[HSE06-D3(BJ)//r2SCAN+rVV10] H-Si(100) surface (2×1, 1 H on each dimer atom), etch step (*O)2(*SiH)SiH + HCl(g) → (*O)(*SiH)SiHCl + *OH (HCl breaking the Si-O back bond; O inserted in two of its back bonds), 1.18 nm² surface cell (remark: its k-points omit Γ, so the gap may be too wide): calculated band gap of the thin slab before the reaction step, including surface states = 2.23 eV, highest occupied orbital energy of the initial slab on the absolute vacuum scale = -5.53 eV, vacuum-aligned LUMO level of the starting slab = -3.29 eV, calculated gap between the highest occupied and lowest unoccupied levels of the thin slab with adsorbed products, including surface states = 2.28 eV
[HSE06-D3(BJ)//r2SCAN+rVV10] α-cristobalite SiO2(101) at a single-silanol coverage of 4.9 groups/nm², etch step (*NH)(*O)2SiF + CH3F(g) → (*NH)(*O)SiF2 + *OCH3 (CH3F breaking the Si-O back bond; NH in place of one of the site's O neighbours), 1.63 nm² surface cell: calculated band gap of the thin slab before the reaction step, including surface states = 6.91 eV, highest occupied orbital energy of the initial slab on the absolute vacuum scale = -8.25 eV, vacuum-aligned LUMO level of the starting slab = -1.34 eV, calculated thin-slab energy gap at the reaction saddle point, taking surface states into account = 3.01 eV, calculated gap between the highest occupied and lowest unoccupied levels of the thin slab with adsorbed products, including surface states = 6.76 eV